When the reaction AlCl3* → AlCl2* + Cl* on Al/Ni-terminated NiAl(110) with 2.4 dmap (1-dimethylamino-2-propoxide) per nm² preadsorbed (1.64 nm² cell, dmap: 1-dimethylamino-2-propoxide) is calculated with harmonic transition-state theory on RPBE//rev-vdW-DF2 (remark: the layer has a lower arrangement that the search missed; the saddle has no imaginary mode on a rigid slab; the layer rearranges into a higher form than its reference, and a lower one may exist; any barrier to entering the layer is left out; may be too fast, as any rise to the separated fragments isn't counted), the log10 of the reactive sticking coefficient at 300 °C, neglecting site blocking by the layer is 0.0.